Calculated properties

orthorhombic CaLa5Pt6 (Immm) by r²SCAN => imaginary dielectric function ε2 (interband only) at 0.5 eV 62, imaginary dielectric function ε2 (interband only) at 0.75 eV 19, imaginary dielectric function ε2 (interband only) at 1 eV 8.6, imaginary dielectric function ε2 (interband only) at 1.25 eV 5.2, imaginary dielectric function ε2 (interband only) at 1.5 eV 6.8, imaginary dielectric function ε2 (interband only) at 2 eV 18
SrMg2Ag9 (R-3m) by r²SCAN => imaginary dielectric function ε2 (interband only) at 0.5 eV 116, imaginary dielectric function ε2 (interband only) at 0.75 eV 57, imaginary dielectric function ε2 (interband only) at 1 eV 39, imaginary dielectric function ε2 (interband only) at 1.25 eV 18, imaginary dielectric function ε2 (interband only) at 1.5 eV 11, imaginary dielectric function ε2 (interband only) at 2 eV 4.4
orthorhombic Ag3Au8In2 (Cmmm) by r²SCAN => imaginary dielectric function ε2 (interband only) at 3 eV 5.9, imaginary dielectric function ε2 (interband only) at 5 eV 4.1
Nb3W2Mo (Cmmm) by r²SCAN => imaginary dielectric function ε2 (interband only) at 3 eV 21, imaginary dielectric function ε2 (interband only) at 5 eV 22
orthorhombic Sr3GaAlSi2 (Imm2) by r²SCAN => imaginary dielectric function ε2 (interband only) at 0.5 eV 4.5, imaginary dielectric function ε2 (interband only) at 0.75 eV 5.1, imaginary dielectric function ε2 (interband only) at 1 eV 9.6, imaginary dielectric function ε2 (interband only) at 1.25 eV 9.7, imaginary dielectric function ε2 (interband only) at 1.5 eV 8.3, imaginary dielectric function ε2 (interband only) at 2 eV 13
trigonal TiNb3C2As2 (P3m1) by r²SCAN => imaginary dielectric function ε2 (interband only) at 3 eV 15, imaginary dielectric function ε2 (interband only) at 5 eV 11
trigonal Cu2TaF8 (P-3m1) by r2SCAN+U => imaginary dielectric function ε2 (interband only) at 3 eV 0.00, imaginary dielectric function ε2 (interband only) at 5 eV 0.29
orthorhombic ScZr2Ru (Imm2) by r²SCAN => imaginary dielectric function ε2 (interband only) at 0.5 eV 48, imaginary dielectric function ε2 (interband only) at 0.75 eV 54, imaginary dielectric function ε2 (interband only) at 1 eV 32, imaginary dielectric function ε2 (interband only) at 1.25 eV 27, imaginary dielectric function ε2 (interband only) at 1.5 eV 27, imaginary dielectric function ε2 (interband only) at 2 eV 25